Computed values

crystal; symmetry; system; method; defect formation energy at the valence band maximum (q = +1) [eV]; defect formation energy at the valence band maximum (q = 0) [eV]; defect formation energy at the valence band maximum (q = -1) [eV]; defect formation energy at the valence band maximum (q = -2) [eV]; defect formation energy at the valence band maximum (q = -3) [eV]
AuGaS2; Cc; interstitial Au, in the growth that favours it most; r2SCAN with HSE06 band edges; 0.64; 2.42; 3.57; 5.97; 7.89